Calculated properties

Q: What does r2SCAN on HSE06 geometries give for Ba on Hf's site next to S on O's site in monoclinic HfO2 in P21/c (charge -1, spin 1/2, on the O site with 3 Hf at a mean 2.08 Å, about C1 symmetry, nucleus: O with 4 Hf at 2.14 to 2.29 Å, 2.89 Å from the atom with the most spin) (remark: this charge is never the stable one; in a test radical the isotropic part was over 25% off the all-electron value)?
A: The ¹⁷O hyperfine coupling (Axx + Ayy + Azz)/3 is -6.39 MHz and the anisotropic part b of the ¹⁷O hyperfine interaction (A∥ = a_iso + 2b) is -2.26 MHz.

Task: estimate the PBEsol on HSE06 geometries result for Mo on Ti's site in rutile TiO2 in P42/mnm (charge 0, spin 1, about C2h symmetry, nucleus: O with 2 Ti at 1.89 to 1.95 Å and 1 Mo at 2.05 Å, 2.05 Å from the atom with the most spin, mean of 2 alike).
Answer: ¹⁷O hyperfine coupling (Axx + Ayy + Azz)/3 2.36 MHz, anisotropic part b of the ¹⁷O hyperfine interaction (A∥ = a_iso + 2b) 1.95 MHz and Voronoi spin population of the atom 0.064 electrons

Task: estimate the HSE06 result for the silicon-silicon pair (Si_Hf–Si_Hf) in HfZrO4 in No. 7 (polar orthorhombic phase, Hf and Zr in alternate (001) planes, charge +1, spin 1/2, about C1 symmetry, nucleus: O with 1 Si at 1.65 Å and 2 Zr at 2.18 to 2.34 Å, 2.56 Å from the atom with the most spin) (remark: a lower, rearranged state exists).
Answer: ¹⁷O hyperfine coupling (Axx + Ayy + Azz)/3 -14.9 MHz, anisotropic part b of the ¹⁷O hyperfine interaction (A∥ = a_iso + 2b) -9.30 MHz, nuclear quadrupole coupling constant of ¹⁷O -4.31 MHz, asymmetry parameter of the electric-field-gradient (EFG) tensor 0.36, Voronoi spin population of the atom 0.051 electrons and s-orbital spin population in the atom's PAW sphere 0.002 electrons

Q: What does r2SCAN on HSE06 geometries give for Sr on La's site next to interstitial H in hexagonal La2O3 in P-3m1 (charge -1, spin 1/2, about Cs symmetry, nucleus: O with 3 La at 2.32 to 2.41 Å, 1 Sr at 2.44 Å and 1 H at 2.47 Å, 2.47 Å from the atom with the most spin, mean of 2 alike) (remark: this charge is never the stable one; in a test radical the isotropic part was over 25% off the all-electron value)?
A: The ¹⁷O hyperfine coupling (Axx + Ayy + Azz)/3 is -15.7 MHz and the anisotropic part b of the ¹⁷O hyperfine interaction (A∥ = a_iso + 2b) is -11.2 MHz.

Q: What does DD-PBE0 on HSE06 geometries give for P on Si's site next to interstitial H in ZrSiO4 in I41/amd (charge -1, spin 1/2, about C1 symmetry, nucleus: O with 1 Si at 1.61 Å and 2 Zr at 2.20 to 2.22 Å, 2.22 Å from the atom with the most spin) (remark: this charge is never the stable one)?
A: The ¹⁷O hyperfine coupling (Axx + Ayy + Azz)/3 is 5.59 MHz, the anisotropic part b of the ¹⁷O hyperfine interaction (A∥ = a_iso + 2b) is -1.55 MHz and the Voronoi spin population of the atom is 0.036 electrons.

Q: What does r2SCAN on HSE06 geometries give for the carbon-calcium pair (C_O–Ca_Al) in α-Al2O3 in No. 167 (charge -1, spin 1, about C1 symmetry, nucleus: O with 4 Al at 1.85 to 2.01 Å, 2.63 Å from the atom with the most spin) (remark: in a test radical the isotropic part was over 25% off the all-electron value)?
A: The ¹⁷O hyperfine coupling (Axx + Ayy + Azz)/3 is -13.6 MHz and the anisotropic part b of the ¹⁷O hyperfine interaction (A∥ = a_iso + 2b) is -4.38 MHz.

Q: What does HSE06 give for the fluorine-magnesium pair (F_O–Mg_Ga) in monoclinic Ga2O3 (charge +1, spin 1/2, on the O site with 3 Ga at a mean 1.91 Å and the Ga site with 6 O at a mean 2.00 Å, about C1 symmetry, nucleus: O with 3 Ga at 1.84 to 1.97 Å, 3.04 Å from the atom with the most spin)?
A: The ¹⁷O hyperfine coupling (Axx + Ayy + Azz)/3 is -3.91 MHz, the anisotropic part b of the ¹⁷O hyperfine interaction (A∥ = a_iso + 2b) is -4.04 MHz, the nuclear quadrupole coupling constant of ¹⁷O is 4.67 MHz, the asymmetry parameter of the electric-field-gradient (EFG) tensor is 0.45, the Voronoi spin population of the atom is 0.021 electrons and the s-orbital spin population in the atom's PAW sphere is 0.001 electrons.

Q: What does HSE06 give for Al on Sn's site next to Al on Sn's site in rutile SnO2 in P42/mnm (charge -1, spin 1/2, about Cs symmetry, nucleus: O with 1 Al at 1.97 Å and 2 Sn at 2.07 to 2.08 Å, 2.79 Å from the atom with the most spin, mean of 2 alike)?
A: The ¹⁷O hyperfine coupling (Axx + Ayy + Azz)/3 is -4.20 MHz, the anisotropic part b of the ¹⁷O hyperfine interaction (A∥ = a_iso + 2b) is -4.13 MHz, the nuclear quadrupole coupling constant of ¹⁷O is 6.25 MHz, the asymmetry parameter of the electric-field-gradient (EFG) tensor is 0.17, the Voronoi spin population of the atom is 0.021 electrons and the s-orbital spin population in the atom's PAW sphere is 0.001 electrons.

Q: What does PBEsol on HSE06 geometries give for the gallium-gallium pair (Ga_Zr–Ga_Zr) in monoclinic ZrO2 (charge -1, spin 1/2, about C1 symmetry, nucleus: O with 2 Zr at 2.02 to 2.04 Å and 1 Ga at 2.07 Å, 2.56 Å from the atom with the most spin) (remark: this charge is never the stable one)?
A: The ¹⁷O hyperfine coupling (Axx + Ayy + Azz)/3 is -5.72 MHz, the anisotropic part b of the ¹⁷O hyperfine interaction (A∥ = a_iso + 2b) is -11.7 MHz, the nuclear quadrupole coupling constant of ¹⁷O is -0.97 MHz and the Voronoi spin population of the atom is 0.073 electrons.

Q: What does DD-PBE0 on HSE06 geometries give for the aluminum-hydrogen pair (Al_Y–H_i) in bixbyite Y2O3 (charge 0, spin 1/2, on the Y site with 6 O at a mean 2.28 Å, about C1 symmetry, nucleus: O with 1 H at 1.90 Å and 3 Y at 2.19 to 2.21 Å, 1.9 Å from the atom with the most spin) (remark: this charge is never the stable one)?
A: The ¹⁷O hyperfine coupling (Axx + Ayy + Azz)/3 is -69.8 MHz, the anisotropic part b of the ¹⁷O hyperfine interaction (A∥ = a_iso + 2b) is -42.8 MHz, the nuclear quadrupole coupling constant of ¹⁷O is -4.14 MHz and the Voronoi spin population of the atom is 0.262 electrons.

Q: What does DD-PBE0 on HSE06 geometries give for the gallium-phosphorus pair (Ga_Si–P_Si) in alpha-quartz SiO2 in No. 154 (charge +1, spin 1/2, about C1 symmetry, nucleus: O with 2 Si at 1.59 to 1.64 Å, 2.59 Å from the atom with the most spin) (remark: HSE06, which gave the structure, may spread the hole too far)?
A: The ¹⁷O hyperfine coupling (Axx + Ayy + Azz)/3 is -1.84 MHz, the anisotropic part b of the ¹⁷O hyperfine interaction (A∥ = a_iso + 2b) is -5.01 MHz, the nuclear quadrupole coupling constant of ¹⁷O is -5.32 MHz and the Voronoi spin population of the atom is 0.023 electrons.

Q: What does DD-PBE0 on HSE06 geometries give for a nickel substitutional on magnesium (Ni_Mg) in B1 MgO (charge +1, spin 1/2, about D4h symmetry, nucleus: O with 1 Ni at 1.95 Å and 5 Mg at 2.11 to 2.31 Å, 1.95 Å from the atom with the most spin, mean of 4 alike)?
A: The ¹⁷O hyperfine coupling (Axx + Ayy + Azz)/3 is -7.10 MHz, the anisotropic part b of the ¹⁷O hyperfine interaction (A∥ = a_iso + 2b) is 4.83 MHz, the nuclear quadrupole coupling constant of ¹⁷O is -5.64 MHz and the Voronoi spin population of the atom is -0.040 electrons.

Q: What does DD-PBE0 on HSE06 geometries give for a silver substitutional on titanium (Ag_Ti) in tetragonal SrTiO3 in No. 140 (charge -2, spin 1/2, about Ci symmetry, nucleus: O with 1 Ti at 1.84 Å, 1 Ag at 2.07 Å and 4 Sr at 2.61 to 2.94 Å, 2.07 Å from the atom with the most spin, mean of 2 alike) (remark: some of the distortion may be the host's own)?
A: The ¹⁷O hyperfine coupling (Axx + Ayy + Azz)/3 is -71.9 MHz, the anisotropic part b of the ¹⁷O hyperfine interaction (A∥ = a_iso + 2b) is -19.3 MHz, the nuclear quadrupole coupling constant of ¹⁷O is -3.31 MHz and the Voronoi spin population of the atom is 0.117 electrons.